1. ordered Mg0.75Cd0.25Te (P-43m), substitutional lithium on the cadmium site, ordered alloy: DD-RSH-CAM nearest-neighbour distance dNN of Li (neighbour: Te), charge +1 2.61 angstrom, off-center displacement of Li (charge state +1) 0.52 angstrom